Task: estimate the r2SCAN meta-GGA result for an additional tungsten atom in the amorphous TiO$_{2}$ matrix (most stable site in each amorphous cell, cell-averaged) (remark: not checked against measurements; a learned potential made the glass; charge or spin leaves the guest in some cells; a charge between them is left out, as it didn't stay on the guest).
Answer: (4+/6+) CTL above the VBM 2.49 eV